Computed values

PBEsol predicts that Va<sub>Se</sub>[0] (next to 1 Cu and 3 In) in CuBiIn<sub>4</sub>Se<sub>8</sub> (R3m) (28-atom simulation cell, with respect to the elemental phases) has an E<sub>f</sub> of 1.7 eV. r²SCAN gives W<sub>Mo</sub>[0] in TaW<sub>3</sub>MoN<sub>5</sub> (P3m1) (40-atom simulation cell, with respect to the elemental phases) (remark: doubtful: the cells may differ in a second way, such as a distortion that only some of them made, so their differences needn't come from the stated change) an E<sub>f</sub> of 0.5 eV. MS1 predicts that a neutral Al interstitial in SrCaAl4O8 (Imm2) (42-atom cell, from the pure elements) (remark: doubtful: it includes the strain energy of another functional's geometry) has an E<sub>f</sub> of 4.3 eV. MACE-MPA-0 (machine-learned potential) predicts that a neutral O interstitial in Hf2Rh6C (Fm-3m) (36-atom cell, from the pure elements) has an E<sub>f</sub> of -0.4 eV. HSE06 predicts that Sb<sub>S</sub>[0] (site 3 of 4) in a sheet of Sb<sub>6</sub>S<sub>4</sub>Se<sub>2</sub>Te<sub>3</sub> (30-atom simulation cell, with respect to the elemental phases) (remark: doubtful: it includes the strain energy of another functional's geometry) has an E<sub>f</sub> of 1.1 eV. PBEsol predicts that a neutral Mn vacancy in H2MnAsO5 (C2/c) (36-atom cell, from the pure elements) (remark: not the ground state) has an E<sub>f</sub> of 5.2 eV. SG4 predicts that H<sub>i</sub>[0] in LiAs (lithium monoarsenide) (P2<sub>1</sub>/c) (Li-rich environment, 32 atoms per supercell) has an E<sub>f</sub> of 1.1 eV. PBEsol gives Va<sub>Cd</sub>[0] (site 4 of 5) in Cd<sub>5</sub>ZnSe<sub>4</sub>Te<sub>2</sub> (Cm) (36-atom simulation cell, with respect to the elemental phases) an E<sub>f</sub> of 2.9 eV. PET-OMat-S (machine-learned potential) predicts that Pb<sub>i</sub>[0] in CaPb<sub>4</sub>S<sub>5</sub> (I4/m) (30-atom simulation cell, with respect to the elemental phases) has an E<sub>f</sub> of 3.0 eV. HSE06 gives Pt<sub>Cr</sub>[0] in CrPt<sub>3</sub> (I4/mmm) (Cr-rich environment, 32 atoms per supercell) (remark: doubtful: it includes the strain energy of another functional's geometry) an E<sub>f</sub> of 1.6 eV. HSE06 gives Va<sub>Y</sub>[0] (site 2 of 3) in Mg<sub>4</sub>Y<sub>5</sub>Ag (P4/mmm) (40-atom simulation cell, with respect to the elemental phases) (remark: doubtful: it includes the strain energy of another functional's geometry) an E<sub>f</sub> of 1.9 eV. PET-OMat-S (machine-learned potential) gives Va<sub>In</sub>[0] (site 4 of 5) in Ag<sub>3</sub>In<sub>5</sub> (Pmm2) (In-rich environment, 32 atoms per supercell) (remark: doubtful: it relaxed to a cell whose proportions differ from the given one's by over 8%) an E<sub>f</sub> of 0.2 eV. PBEsol predicts that Va<sub>O</sub>[0] in Zr<sub>6</sub>C<sub>3</sub>O<sub>2</sub> (C2/m) (33-atom simulation cell, with respect to the elemental phases) has an E<sub>f</sub> of 5.6 eV. r²SCAN predicts that a neutral S vacancy (next to 1 Cd and 3 Zn) in CdZn3S3Se (Amm2) (32-atom cell, from the pure elements) has an E<sub>f</sub> of 3.0 eV. PET-OMat-S (machine-learned potential) predicts that a neutral N vacancy (site 3 of 3) in Ta3V2N5 (P-6m2) (40-atom cell, from the pure elements) has an E<sub>f</sub> of 3.9 eV. rev-vdW-DF2 predicts that Va<sub>Nb</sub>[0] in Nb<sub>2</sub>WS<sub>5</sub>Se (Cm) (36-atom simulation cell, with respect to the elemental phases) (remark: doubtful: it includes the strain energy of another functional's geometry) has an E<sub>f</sub> of 6.1 eV. PET-OMat-S (machine-learned potential) predicts that As<sub>Nb</sub>[0] (site 3 of 5) in ordered Ta<sub>0.125</sub>Nb<sub>0.875</sub>As<sub>0.125</sub>P<sub>0.875</sub> (P2) (32-atom simulation cell, with respect to the elemental phases) has an E<sub>f</sub> of 3.6 eV. HSE06 predicts that Te<sub>Hg</sub>[0] (next to 4 S) in ordered Cd<sub>0.6</sub>Hg<sub>0.4</sub>S<sub>0.8</sub>Te<sub>0.2</sub> (Imm2) (30-atom simulation cell, with respect to the elemental phases) (remark: doubtful: it includes the strain energy of another functional's geometry) has an E<sub>f</sub> of 2.5 eV. rVV10 gives Te<sub>Se</sub>[0] (site 3 of 3) in ordered HfSSe<sub>0.6</sub>Te<sub>0.4</sub> (Cm) (30-atom simulation cell, with respect to the elemental phases) an E<sub>f</sub> of 0.8 eV. SevenNet-l3i5 (machine-learned potential) predicts that Va<sub>Ti</sub>[0] (site 2 of 3) in Ti<sub>3</sub>MoNi<sub>4</sub>Si<sub>4</sub> (Pm) (24-atom simulation cell, with respect to the elemental phases) has an E<sub>f</sub> of 2.6 eV. PET-OMat-S (machine-learned potential) predicts that Va<sub>Ta</sub>[0] in TaFeCo<sub>4</sub> (F-43m) (24-atom simulation cell, with respect to the elemental phases) has an E<sub>f</sub> of 3.7 eV. AM05 predicts that Va<sub>N</sub>[0] (next to 5 Ti and 1 V) in ZrTi<sub>6</sub>VN<sub>4</sub> (Amm2) (24-atom simulation cell, with respect to the elemental phases) (remark: doubtful: it includes the strain energy of another functional's geometry) has an E<sub>f</sub> of 4.9 eV. HSE06 gives a neutral O interstitial in MgCd2Zn5O8 (Pm) (32-atom cell, from the pure elements) an E<sub>f</sub> of 1.7 eV. PBEsol predicts that a neutral Sn vacancy (site 3 of 3) in Sn3Ge12Si (P3m1) (48-atom cell, from the pure elements) has an E<sub>f</sub> of 1.7 eV. N12 gives Va<sub>H</sub>[0] in RbInBiH (R3m) (32-atom simulation cell, with respect to the elemental phases) (remark: doubtful: it includes the strain energy of another functional's geometry) an E<sub>f</sub> of 0.3 eV. SevenNet-l3i5 (machine-learned potential) predicts that a neutral Ni vacancy in Zr4NiCu (I422) (24-atom cell, from the pure elements) has an E<sub>f</sub> of 1.6 eV. r²SCAN+D3(BJ)-ATM predicts that Va<sub>Si</sub>[0] (site 2 of 2) in NbSi<sub>4</sub>C<sub>5</sub> (I-4m2) (50-atom simulation cell, with respect to the elemental phases) (remark: doubtful: it includes the strain energy of another functional's geometry) has an E<sub>f</sub> of 4.1 eV. PBEsol gives a neutral Ge vacancy (7-fold site) in Ru3Ge7 (Im-3m) (40-atom cell, Ge-rich) an E<sub>f</sub> of 2.4 eV. HSE06 predicts that a neutral Y vacancy in Y2TaPd9 (P4/mmm) (24-atom cell, from the pure elements) (remark: doubtful: it includes the strain energy of another functional's geometry) has an E<sub>f</sub> of 5.5 eV. r²SCAN gives Va<sub>Se</sub>[0] (site 1 of 2) in ordered PbS<sub>0.4</sub>Se<sub>0.6</sub> (Immm) (30-atom simulation cell, with respect to the elemental phases) an E<sub>f</sub> of 2.5 eV. PBEsol gives a neutral O vacancy (next to 4 Mg and 2 V) in Mg3VO4 (P2/c) (32-atom cell, from the pure elements) an E<sub>f</sub> of 5.8 eV. PET-OMat-S (machine-learned potential) gives Va<sub>Si</sub>[0] (site 1 of 3) in PtNi<sub>2</sub>Si<sub>3</sub> (R3m) (24-atom simulation cell, with respect to the elemental phases) an E<sub>f</sub> of 2.2 eV.